First-principles data

Compound, Space group, System, Functional, Remark, Result
diamond cubic Si, -, "Sn–Si defect pair (Sn_Si–Si_i), total spin moment of 0 μB in the +2 charge state and 1 μB in the +1 charge state", DD-r2SCAN, one charge is never the lowest (negative U), (+1/+2) CTL above the VBM 0.66 eV; (+1/+2) CTL below the CBM 0.48 eV
bare Ru(0001), -, "Cl atom (bonded to Si, and to Ru of the surface; one of 2 alike) of intact adsorbed Si(nPr)Cl3, coverage 0.99 per nm²", r2SCAN ΔSCF on r2SCAN+rVV10 geometries, "its lab check passed, but had no case like this; at best metastable, as a reacted form is lower", chlorine 2p3/2 electron binding energy below the Fermi level after calibration against a single experimental peak 200.41 eV
electron ionization of gaseous Rh(CO)(NH3) with neutral loss of Rh(NH3) to leave CO⁺ and 2 free electrons, -, -, B2GP-PLYP-D3(BJ)//ωB97X-D3(BJ), not checked against measurements, thermochemical threshold at 0 K 16.92 eV
pair of neutral Na and Tc atoms in vacuum, -, "different orbitals for different spins, lowest state found", scalar-relativistic r2SCAN, "spin-contaminated, so the true ground state's may differ", net number of unpaired electrons at 0.5 Å 2; net number of unpaired electrons at 0.6 Å 2; net number of unpaired electrons at 0.7 Å 2; net number of unpaired electrons at 1.6 Å 2
the gas-phase dissociative electron attachment e⁻ + LaBr2(NH2) → LaBr2 + NH2⁻, -, -, r2SCAN-D4//ωB97X-D3(BJ), not checked against measurements, thermochemical threshold at 0 K 3.52 eV
(110) face of molybdenum with one tantalum atom incorporated substitutionally in its first atomic layer, -, -, r2SCAN+rVV10 on rescaled rev-vdW-DF2 geometries, "the same calculation in rev-vdW-DF2 missed its lab check on pure metals; run without spin, though it may be magnetic", "substitutional energy of Ta at the Mo site (μ_Ta and μ_Mo from the pure solids) -0.58 eV; solute segregation energy (zero at the corresponding site 4.4 Å deep, negative where this site is more stable) 0.00 eV"
monoclinic (P21/c) Hf0.5Zr0.5O2 with Nd on 18.8% of the cation sites and compensating vacancies on 4.69% of the O sites, -, "stress-free, one quasi-random Hf13Zr13Nd6O61 cell", r2SCAN+rVV10, not checked against measurements; the polar phase is strongly distorted; a more distorted form of the stress-free monoclinic phase is lower, energy relative to the polar o-phase (Pca2_1) 45.9 meV per formula unit
vicinal 4H-SiC(0001) surface with bilayer steps and H termination, -, "reaction H* + H* → H2(g) (recombinative desorption) at two neighbouring atoms of a step's edge (C-H and C-H), 2.62 nm² surface cell", ωB97M-V//r2SCAN+rVV10, r2SCAN+rVV10 missed its lab check on barriers; a higher saddle may lie on the way; a spin crossing wasn't calculated; its electronic state is in doubt; the saddle covers only part of the step, reverse barrier height with respect to the products in their adsorbed state 0.53 eV
rutile TiO2 with 4 Al for Ti and 4 Sb for Ti in 8 formula units, -, "lowest arrangement found, stress-free, space group P-421m", r2SCAN+rVV10, not checked against measurements, effective coordination number of Sb 6; largest deviation of Sb from its ideal lattice site 0.08 Å; largest deviation of O from its ideal lattice site 0.06 Å
Ti(NH)F2* dissociation into TiF2* and NH* on the N/Ti-terminated TiN(100) surface, -, -, harmonic transition-state theory on RPBE//rev-vdW-DF2, "the barrier may be too low, as DFT didn't follow the whole path", "log10 k_f(200 °C) in s⁻¹ -16.3; log10 k_f(300 °C) in s⁻¹ -11.3; log10 k_f(400 °C) in s⁻¹ -7.9; log10 of the reverse rate constant in s⁻¹ at 300 °C, per site at unit coverages 4.2"
first transition state in the aqueous cleavage of the B-O bond of B(OH)F-OSi(OH)3 (a cluster model of borosilicate glass) by water, -, "3 further explicit waters, in pure water, associative path; at this point: B-O forms", B3LYP-D4/C-PCM, -, B–O distance to the leaving group 1.378 Å; magnitude of the imaginary frequency ν‡ 131 cm⁻¹; incipient B–O bond length 2.162 Å; angle between the incoming and leaving groups at the reaction center 99 °
cyclo[CH2CH2CH2CH2CHCH] adsorbed on Ru/Si-terminated CsCl-type RuSi(110), -, -, optB88-vdW//rev-vdW-DF2, the same calculation in rev-vdW-DF2 missed its lab check on binding energies, harmonic Gibbs free energy of adsorption at 10 Pa and 200 °C 0.38 eV; harmonic Gibbs free energy of adsorption at 10 Pa and 300 °C 0.64 eV; harmonic Gibbs free energy of adsorption at 10 Pa and 400 °C 0.90 eV
"one V atom on free-standing single-layer h-BN with a tetravacancy (one N and its three neighbours) having 6 H-terminated rim atoms, one H each", -, -, HSE06+rVV10 on r2SCAN+rVV10 geometries, not checked against measurements, "ΔE‡ for passage through the sheet, relative to the landing site 1.03 eV"
α-cristobalite SiO2(101) with 4.9 single silanols per nm², -, "band of the Hf-Cl stretch of Cl bonded to Hf (2 modes per cell) at the reacting site after the step O-HfCl3* + H2S → O-HfCl2(SH)* + HCl (earlier: HfCl4 binds at O-H and loses Cl as HCl), 1.6 nm² cell", PBEsol, "not checked against measurements; the product may have lower forms; less sure, as it couples to atoms that were held; rough, from few k-points", sum of the two in-plane components of the infrared intensity per cell 150 km/mol
cyclo[CH2CH2CH2CH2CHCH] adsorbate on the Si-terminated (110) surface of Mo3Si, -, -, rev-vdW-DF2, -, ΔZPE_ads 0.01 eV; net QTAIM charge on the adsorbate 0.00 e; ΔΦ upon adsorption (1 adsorbate per 1.35 nm²) -0.48 eV; largest harmonic frequency of the adsorbed species 3064 cm⁻¹
bare Ir(111) surface, -, "tricarbonyl(trimethylenemethane)ruthenium adsorbed, 1.02 nm² slab cell, gas phase at 10 Pa", transition-state theory on rev-vdW-DF2//r2SCAN+rVV10, this method missed its lab check on desorption; the adsorbed molecule has a nearly broken bond, "log10 θ_eq of the intact molecule at 250 °C, neglecting reactions 0.0"
"Si-N bond breaking by H2O (aqueous, Si3N4 cluster model Si(NH2)(OH)2-NH2)", -, "3 additional explicit water molecules, pure water, associative mechanism", DLPNO-CCSD(T)/CBS//B3LYP-D4 plus ωB97M-V/SMD solvation, this method missed its lab check, "ΔG(TS4) vs. separated reactants (Si–N cleavage, 25 °C) 4.5 kJ mol⁻¹; G(product complex) − G(separated reactants) at 25 °C -36.1 kJ mol⁻¹"
substitutional Ti at the Al site of the Σ5 (310)[001] symmetric tilt grain boundary in CsCl-type NiAl, -, "substitutional at an Al site 1.3 Å from the GB plane, one solute per 0.78 nm²", r2SCAN, not checked against measurements, E_seg vs. substitutional solute in bulk NiAl (E_seg < 0: segregation favored) 0.30 eV
Si2N2O, Cmc21, "vacancy of O next to a vacancy of Si, charge 0, spin 1, about C1 symmetry", DD-PBE0 on HSE06 geometries, the ground state is unsure, total spin population on the N atoms 1.93 electrons; total spin population on the O atoms 0.02 electrons; total spin population on the Si atoms 0.05 electrons
pair of neutral Ca and Tl atoms in vacuum, -, "pair energy minus the sum of the isolated-atom energies, lowest state found", scalar-relativistic Hartree-Fock, "not checked against measurements; lacks spin-orbit coupling, which matters here", pair potential V(r) at r = 2.8 Å 0.261 eV
ZrBe5 intermetallic, "P6/mmm, hexagonal", r2SCAN lattice parameters and atomic positions, HSE06, -, average carrier speed at the Fermi level 5.73 ×10⁵ m/s
perovskite SrHfO3 with 1 Nb for Hf and 1 N for O in 8 formula units, -, "lowest arrangement found, stress-free, space group P1, pseudocubic axes a ≤ b ≤ c, single domain at 0 K and fixed strain", PBEsol, "not checked against measurements; the cell is polar, so this may be a frozen ferroelectric's response", "a-axis large-signal dielectric constant κ for a ±1 MV/cm field swing 36.2; induced dipole moment per unit volume along a at 1 MV/cm (stiffer bias polarity) 3.11 μC/cm²; energy storage density (ESD) at 1 MV/cm in the stiffer of the ±a directions 1.55 J/cm³; electric-field-induced polarisation at 1 MV/cm along the softer of the ±a directions 3.12 μC/cm²; energy storage density at 1 MV/cm along the a axis, in the softer sense 1.56 J/cm³"
Cu(111) with one atom added on the surface, -, "reaction Cu* + Htfac(g) → Cu(tfac)* + 0.5 H2(g) (tfac = trifluoroacetylacetonate) at the added Cu atom (originally bonded to 3 Cu), 1.37 nm² surface cell", rev-vdW-DF2//r2SCAN+rVV10, not checked against measurements, reaction energy of the ligand's uptake -0.83 eV
Si–Si oxidation in SiH(SiH3)(OH)–SiH3 (Si cluster model) by CH3COOOH(aq), -, "3 extra explicit H2O, [etchant] = 1 M, multistep oxidation pathway", PBE0-D3(BJ)/SMD//B3LYP-D4, "this method missed its lab check; in ωB97M-V/SMD it lies below a neighboring minimum, so is no barrier from that side", "G_rel of the 1st TS (Si–O formation with 2-fold H transfer, 25 °C, separated reactants as reference) 68.1 kJ mol⁻¹"